{"compound": "a-HfO₂ (6.7 OH/nm²)", "system": "intact adsorbed MeCHO, θ = 0.84 nm⁻²", "method": "r²SCAN on r²SCAN+rVV10 geometries", "remark": "one small patch, and a learned potential made the glass; a bond of the surface opens", "vacuum-level shift upon adsorption (vs. the adsorbate-free surface) [eV]": 0.20}
{"compound": "5-layer stack of WSe2 in AbA BcB CbC BcB CbC stacking", "system": "registry given bottom first, anions in caps", "method": "HSE06 on r²SCAN+rVV10 geometries", "remark": "not checked against measurements", "zone-center VBM energy with the top-side vacuum level set to zero [eV]": -5.247, "wavefunction weight on layer 1 from the bottom at the valence band edge Ev [%]": 4, "wavefunction weight on layer 2 from the bottom at the valence band edge Ev [%]": 24, "wavefunction weight on layer 3 from the bottom at the valence band edge Ev [%]": 38, "wavefunction weight on layer 4 from the bottom at the valence band edge Ev [%]": 27, "wavefunction weight on layer 5 from the bottom at the valence band edge Ev [%]": 6}